DFT-PBEsol run on Al at the hcp Ru Σ13 (31-40)[0001] symmetric tilt boundary, areal solute density 1/0.83 nm⁻² (remark: only its sign in r2SCAN was checked against measurements) finished: Rice-Wang change in work of separation per solute atom, solute at its most stable site on either fracture surface (negative if embrittling) = -0.84 eV
r2SCAN+rVV10 run on AlN(0001), with NH2 on three in four of the top Al atoms and NH3 on the rest, tetrakis(tert-butoxo)hafnium adsorbed, 1.00 nm² cell (remark: crowded by its periodic images; the polar slab has an unscreened field) finished: nearest molecule-to-surface H-H distance = 2.16 Å, adsorbate net charge from Bader analysis = -0.01 e
LDA on r2SCAN+rVV10 geometries run on free-standing (110) slab of tetragonal (P42/nmc) ZrO2 with 2 cation layers, hkl in the 3.6 × 3.6 × 5.2 Å cell setting, 2 H2O/26 Å² adsorbed on each face (remark: the same calculation in r2SCAN+rVV10 missed its lab check) finished: surface energy per unit area (mean of both faces, relative to the crystal and free H2O at 0 K) = -0.61 J m⁻²
DFT-r2SCAN run on amorphous In-Ga oxide (In:Ga = 1:2), O atom (bonded to 2 In and 1 Ga; 2.96 Å from the defect) at an O vacancy (charge 0; the missing O was bonded to 4 In; nearest metals In at 1.9 Å, In at 2.1 Å, In at 2.2 Å, Ga at 3.3 Å and In at 3.6 Å) (remark: not checked against measurements; a learned potential made the glass; with the core hole its sign may differ) finished: initial-state ΔBE(O 1s) vs. the O mean in the defect-free film = -0.37 eV, O 1s binding energy shift without final-state effects, relative to the same atom in the absence of the defect = -0.38 eV
rev-vdW-DF2 run on GeH4 adsorbed on the clean W(110) surface, coverage 0.88 per nm², reacted: split into GeH (on W) and 3 × H (on W), 3 Ge-H bonds opened (remark: the same calculation in r2SCAN+rVV10 missed its lab check) finished: adsorption energy of the reacted state relative to the gas-phase molecule (negative if exothermic) = -4.29 eV
DFT-HSE06 run on GaSb-I, point defect Y_Ga finished: sole stable charge state = 0.00 e
DFT-r2SCAN run on Pd_W substitutional defect in amorphous W2N, unweighted average over sites (remark: a learned potential made the glass) finished: net atomic charge of Pd from Bader analysis = -0.72 e, Bader atomic volume of Pd = 16.7 Å³, magnetic moment on Pd = 0.0 μ_B, nearest-neighbor distance of Pd = 2.46 Å
ωB97M-V//ωB97X-D3(BJ) run on SiF3CH2CH3···Al(C2H5)2F product complex formed by gas-phase ligand exchange between SiF4 and Al(C2H5)3, total electron spin 0 (remark: not checked against measurements) finished: ΔH_298 with respect to the isolated reactants = -124.5 kJ/mol